DFT results

When a (331)-oriented Hf5N2 surface in #15 (half a plane of Hf5N2 termination above Hf5N2) is calculated with r2SCAN, the specific surface energy is 2.42 J/m^2.
When a (130)-oriented LaBiAl2O6 surface in #44 (half a plane of LaO termination above O) is calculated with r2SCAN, the specific surface energy is 1.31 J/m^2.
When a (010)-oriented BeGeAsP surface in #9 (GeAs termination above BeP) is calculated with r2SCAN, the specific surface energy is 1.00 J/m^2.
When the (121) surface of Lu3Cu4Si4 in Immm (ending in Cu over Si) is calculated with r2SCAN, the specific surface energy is 1.51 J/m^2.